First-principles data

According to r2SCAN+rVV10, Rb3MnSc3Te8 [R-3m] has a nearest-neighbour Mn–Te distance of 2.84 Å, a nearest-neighbour Sc–Te distance of 2.92 Å and a nearest-neighbour Rb–Te distance of 3.58 Å.
At the r2SCAN+rVV10 level, C4H14Cl4HgN2 [P21/c] shows a nearest-neighbour N–H distance of 1.03 Å, a nearest-neighbour H–C distance of 1.09 Å, a nearest-neighbour H–Cl distance of 2.20 Å and a nearest-neighbour Hg–Cl distance of 2.49 Å.
At the r2SCAN level, KTaCl2F4 [P4_2/mcm] shows a nearest-neighbour Ta–F distance of 1.90 Å, a nearest-neighbour Ta–Cl distance of 2.37 Å and a nearest-neighbour K–F distance of 3.00 Å.
At the r2SCAN level, V4GaSn [P4/mmm] shows a shortest V–V distance of 2.62 Å, a nearest-neighbour V–Ga distance of 2.69 Å and a nearest-neighbour V–Sn distance of 2.82 Å.